First-principles data

Q: What does revTPSS give for an I-on-Se substitution (ISe) in rock-salt tin selenide (substituted fraction x = 1/16) (remark: doubtful: it includes the strain energy of another functional's geometry)?
A: The substitution energy is 1.00 eV.

Task: estimate the DFT-PBEsol result for a P-on-O substitution (PO) in bromellite (beryllium oxide) (2.78% P doping).
Answer: M_tot per cell 1 μB and largest atomic spin magnetic moment 0.287 μB

Task: estimate the hybrid DFT (HSE06) result for a slab cut parallel to the (10-10) plane of Pd1 Se2 Zr6 (around 13 Å in thickness, indices relative to the ordered structure's axes, outermost Zr exchanged for Sn).
Answer: electronic density of states near the Fermi level (within about 0.2 eV) 0.384 states/eV per atom

When bulk V2O5 (Pmmn) is measured, the band gap is 2.2 eV (indirect).
Q: What does DFT (LDA) give for the α-vanadium pentoxide (100) surface (Pmmn) (7.1 Å thick film)?
A: The calculated band gap Eg is 1.95 eV.

Task: estimate the DFT (r2SCAN) result for the tetragonal Ge2 Ir1 Ti2 (100) surface (P4/mnc) (12.8 Å thick film).
Answer: surface energy per unit area 1.56 J/m²

Task: estimate the optB86b-vdW result for a neutral H interstitial in Hf2Zr2TaS10 (P-3m1) (45-atom cell, from the pure elements) (remark: doubtful: it includes the strain energy of another functional's geometry).
Answer: ΔEf 0.84 eV

Q: What does DFT (r2SCAN) give for a neutral Pd-site vacancy (VPd) (4-fold site) in tetragonal Ag1 La2 P4 Pd3 (P-4m2) (40-atom supercell, referenced to the pure elements)?
A: The ΔEf is 1.19 eV.

Q: What does hybrid DFT (HSE06) give for the monoclinic Nb8 Ta1 Ti2 (001) surface (C2/m) (12.3 Å thick film) (remark: doubtful: it includes the strain energy of another functional's geometry)?
A: The surface energy per unit area is 2.38 J/m².

Task: estimate the PET-OMAD-S (machine-learned potential) result for a neutral Te-on-Cd antisite defect (TeCd) in trigonal Be1 Cd1 Te3 Zn1 (P3m1) (24-atom supercell, referenced to the pure elements).
Answer: ΔEf 2.14 eV

Q: What does MACE-MPA-0 (machine-learned potential) give for a neutral Ca-site vacancy (VCa) in tetragonal Ca1 Cu2 S4 Si1 (I-42m) (32-atom supercell, referenced to the pure elements)?
A: The ΔEf is 3.99 eV.

Task: estimate the mBEEF result for monoclinic Ca2 In3 Pt2 Sn1 (Cm) (remark: doubtful: it includes the strain energy of another functional's geometry).
Answer: formation enthalpy -0.84 eV/atom

Q: What does DFT (r2SCAN) give for the tetragonal Al4 Co5 Fe1 (110) surface (P4/mmm) (8.0 Å thick film)?
A: The electronic density of states near the Fermi level (within about 0.2 eV) is 0.402 states/eV per atom, the spin polarization around the Fermi energy is -2.40 % and the largest atomic spin magnetic moment is 3.111 μB.